Computed values

Within SevenNet-0 (machine-learned potential), a neutral Te vacancy in LaCuOTe in P4/nmm (32-atom cell, from the pure elements) is found to have a formation energy of 2.27 eV. As measured, LiPrGe (P-62m) has a = 7.316, c = 4.373 Å (modified Fe2P type). Within DFT (PBEsol), hexagonal LiPrGe in P-62m, No. 189 is found to have a unit cell dimension a of 7.105 Å, a lattice parameter c of 4.370 Å, a D_calc of 5.749 g/cm³, an average nearest-neighbor distance ⟨dNN⟩ of 2.849 Å and a minimum interatomic distance of 2.738 Å. Within r2SCAN+SOC, the (100) facet of orthorhombic UBC in Cmcm, No. 63 (d_slab = 9.0 Å) is found to have a near-Fermi-level density of states (DOS, window half-width ≈ 0.2 eV) of 1.335 states/eV per atom. Within WC, cubic Sr2SiGeS6 in Fm-3m, No. 225 (remark: doubtful: the cell and its end members may not have kept one structure) is found to have a formation energy referenced to the Pm-3m phases of SrSiS3 and SrGeS3 of -12.86 meV atom⁻¹. Within hybrid DFT (HSE06), the (001) facet of tetragonal SrPd4Bi2 in P42/mnm, No. 136 (d_slab = 10.9 Å) (remark: doubtful: it includes the strain energy of another functional's geometry) is found to have a γ_surf of 0.92 J/m^2. A neutral Ti-on-Ir antisite in TiIrSi in Pnma (24-atom cell, from the pure elements) was studied in BLYP (remark: doubtful: it includes the strain energy of another functional's geometry), where its formation energy equals 1.54 eV. A Mn dopant on a vanadium site (Mn_V) (site 1 of 2) in rhombohedral V4Mo3 in R-3m, No. 166 (on 1 of 16 sublattice sites) was studied in DFT (r2SCAN), where its near-Fermi-level density of states (DOS, window half-width ≈ 0.4 eV) equals 0.801 states/eV per atom. Within MS-B86bl, a neutral In vacancy defect (v_In) (next to 3 As and 1 Sb) in orthorhombic In4As3Sb in Pmm2, No. 25 (32-site supercell, all Δμ = 0 relative to the elemental phases) (remark: doubtful: it includes the strain energy of another functional's geometry) is found to have a formation energy of 2.56 eV. Within hybrid DFT (HSE06), monoclinic PbCd3S4 in Cm, No. 8 is found to have an average volume per atom of 26.5 Å³/atom. Within vdW-DF2, tetragonal Zr2N2O in I4/mmm, No. 139 (remark: doubtful) is found to have a hole effective mass (harmonic mean over directions) of 0.651 m_0. Within DFT (r2SCAN), a neutral Ir vacancy defect (v_Ir) in rhombohedral Nb7Ir6 in R-3m, No. 166 (52-atom supercell, Ir-rich conditions) is found to have a formation energy of 2.84 eV. Within hybrid DFT (HSE06), LiGaS2 in I-42d is found to have a formation energy of -1.14 eV per atom. Within r2SCAN+SOC, a neutral Ca vacancy (8-fold site) in Ca3Ga3Si in P-1 (28-atom cell, from the pure elements) (remark: doubtful: it includes the strain energy of another functional's geometry) is found to have a formation energy of 2.27 eV. The (11-20) facet of hexagonal BaAgBi in P-6m2, No. 187 (d_slab = 4.9 Å) was studied in DFT (PBEsol), where its ionisation energy equals 3.15 eV. The (001) facet of monoclinic Hf2TiN2 in C2/m, No. 12 (d_slab = 5.6 Å) was studied in DFT (PBEsol), where its calculated Eg equals 0.00 eV. tetragonal PrAgSb2 in P4/nmm, No. 129 was studied in PET-OMat-S (machine-learned potential), where its formation energy equals -0.69 eV per atom. A Nb dopant on a Co site (Nb_Co) in cubic Laves phase TiCo2 (on 1 of 16 sublattice sites) was studied in optB86b-vdW (remark: doubtful: it includes the strain energy of another functional's geometry), where its substitution energy equals 0.97 eV. A neutral Pd vacancy defect (v_Pd) (12-fold site) in orthorhombic NpPd5Al2 in Fmmm, No. 69 (32-site supercell, all Δμ = 0 relative to the elemental phases) was studied in DFT-LDA, where its formation energy equals 2.04 eV. Within MS0, cubic Mn2CoAl in F-43m, No. 216 (remark: doubtful: the run may have ended in a false, metastable or unconverged electronic or spin state) is found to have a maximum local spin moment of 3.554 Bohr magnetons. Within DFT (PBEsol), a Ga dopant on an Al site (Ga_Al) (8-fold site) in tetragonal HfMnIr2Co2Al2 in P-4m2, No. 115 (on 1 of 8 sublattice sites) is found to have a near-Fermi-level density of states (DOS, window half-width ≈ 0.4 eV) of 0.311 states/eV per atom, a spin polarization ratio near the Fermi energy of 46.23 %, a cell spin magnetic moment of 20 Bohr magnetons and a maximum local spin moment of 3.093 Bohr magnetons. Within hybrid DFT (HSE06), MgCd2ZnS4 in R3m is found to have a calculated Eg of 2.56 eV. A neutral Ge vacancy defect (v_Ge) (site 1 of 2) in hexagonal Ge3SiC4 in P-6m2, No. 187 (32-site supercell, all Δμ = 0 relative to the elemental phases) was studied in r2SCAN+rVV10, where its formation energy equals 7.09 eV. Within optPBE-vdW, an I dopant on a Te site (I_Te) in tetragonal NiIn2Te4 in I-4, No. 82 (on 1 of 20 sublattice sites) (remark: doubtful: it includes the strain energy of another functional's geometry) is found to have a substitution energy of -0.42 eV. In experiments on undoped B (phase not stated), the band gap is 1.44 eV (thermal gap from intrinsic conduction, resistance versus temperature). Mn substituting for B (6-fold site) in α-B in R-3m (1 in 48) was studied in evGW@r2SCAN, where its calculated maximum gap around the Fermi energy equals 0.551 eV and its calculated occupied-unoccupied gap equals 0.551 eV. Neutral antisite Si on the Ni sublattice (Si_Ni) in tetragonal SrNi2Si2N in I4/mmm, No. 139 (30-atom simulation cell) was studied in HSEsol, where its near-Fermi-level density of states (DOS, window half-width ≈ 0.4 eV) equals 0.256 states/eV per atom. Within DFT (PBEsol), TiV5W6 in Immm is found to have a lowest optical-branch frequency at the BZ center (negative for an imaginary mode) of 119.8 1/cm. The (100) facet of monoclinic KGdPdO3 in C2/m, No. 12 (d_slab = 12.5 Å) was studied in hybrid DFT (HSE06), where its calculated Eg equals 2.50 eV. Within hybrid DFT (HSE06), the (10-10) facet of rhombohedral WPt5 in R32, No. 155 (d_slab = 6.9 Å) (remark: doubtful: it includes the strain energy of another functional's geometry) is found to have a γ_surf of 2.24 J/m^2. Within hybrid DFT (HSE06), a neutral Pb vacancy defect (v_Pb) in triclinic PbSnSe2 in P-1, No. 2 (32-site supercell, all Δμ = 0 relative to the elemental phases) (remark: doubtful) is found to have a formation energy of 1.47 eV. The (100) facet of tetragonal HfRhPtIn in I-4m2, No. 119 (d_slab = 6.3 Å) was studied in DFT (PBEsol), where its near-Fermi-level density of states (DOS, window half-width ≈ 0.2 eV) equals 0.807 states/eV per atom. A two-dimensional structure of monoclinic TiSnSSe3 in Cm, No. 8 (2-layer) was studied in SG4 (remark: doubtful), where its work function φ equals 5.66 eV. Within TM, the (110) surface of TiPt2Cu in P4/mmm (11.4 Å film) is found to have a near-Fermi-level density of states (DOS, window half-width ≈ 0.2 eV) of 0.376 states/eV per atom.